{"compound": "Pd3V", "space_group": "P63/mmc", "system": "(0001) biaxial strain, ε = +0.75%", "method": "PBEsol+DMFT", "long-time d-shell moment in the paramagnet (maximum over sites) [μ_B]": 1.371, "largest instantaneous d-shell magnetic moment [μ_B]": 2.300, "quasiparticle mass renormalisation": 2.187}
{"compound": "TaSiC2", "space_group": "P-4m2", "method": "PBEsol", "remark": "without LO-TO splitting", "ω_max(Γ) [cm-1]": 724}
{"compound": "Pt2Sn2TaS10", "space_group": "C2/m", "method": "LDA", "remark": "doubtful: it includes the strain energy of another functional's geometry", "formation energy from the elements [eV/atom]": -0.63}
{"compound": "SrCdTi2N4", "space_group": "P4mm", "method": "PBEsol", "lowest zone-center optical phonon frequency (negative if imaginary) [cm-1]": -102.0}
{"compound": "NiFeSb", "space_group": "P-62m", "method": "BEEF-vdW", "remark": "not the ground state", "volume [Å3/atom]": 15.5}
{"compound": "Co7PdPt4", "space_group": "P-1", "method": "PET-OMat-S (machine-learned potential)", "isotropic shear modulus μ (Hill approximation) [GPa]": 78.18, "Young's modulus E in the Hill approximation [GPa]": 201.6, "Poisson's ratio ν_H in the Hill approximation": 0.289, "longitudinal sound speed in the polycrystalline material [km/s]": 4.368, "v_t (polycrystal) [km/s]": 2.379, "Debye temperature from elastic wave velocities [K]": 335.9}
{"compound": "Y5CoAg4", "space_group": "P4/mmm", "method": "PET-OMat-S (machine-learned potential)", "lowest zone-center optical phonon frequency (negative if imaginary) [cm-1]": 34.83}
{"compound": "Cd2BaP2", "space_group": "P-3m1", "system": "(11-20) biaxial strain, ε = +3%", "method": "PET-OMAD-S (machine-learned potential)", "volume [Å3/atom]": 25.8}
{"compound": "MoCr2Se4Te2", "space_group": "P3m1", "method": "HSEsol", "remark": "not the ground state; doubtful", "theoretical energy band gap [eV]": 0.00}
{"compound": "YBiO2Se", "space_group": "Cmcm", "system": "+2.4% biaxial strain in the (100) plane, other dimensions held", "method": "HSE06", "effective mass of electrons [m₀]": 0.59}
{"compound": "WTlCl6", "space_group": "F-43m", "method": "r²SCAN", "formation energy from the elements [eV/atom]": -1.09}
{"compound": "MnMgSe2", "space_group": "P-4m2", "system": "(001) biaxial strain, ε = -1%", "method": "TASK", "net magnetic moment μ [Bohr magnetons per atom]": 1.25}
{"compound": "SnCdSSe", "space_group": "Pmm2", "system": "pressurized to 2 GPa", "method": "r2SCAN+rVV10", "longest S bond length in the first coordination shell [Å]": 2.817, "volumetric strain [%]": -4.692}
{"compound": "UIr6Ge6", "space_group": "P6/mmm", "method": "HSE12", "remark": "not the ground state", "density of electronic states g(E) within roughly 0.4 eV on either side of the Fermi level [states/eV per atom]": 0.201, "spin polarization near E_F [%]": -4.97, "maximum atom-resolved spin moment [μ_B]": 1.864}
{"compound": "ordered Cs0.5Na0.5TaO3", "space_group": "Amm2", "method": "r2SCAN+rVV10", "effective mass of electrons [m₀]": 0.51}
{"compound": "Bi2TeI", "space_group": "R-3m", "system": "-2.4% biaxial strain in the (0001) plane, other dimensions held", "method": "LDA", "E_strained − E_unstrained [meV per atom]": 10.60, "average in-plane normal stress (+ tensile, − compressive) [GPa]": -2.124}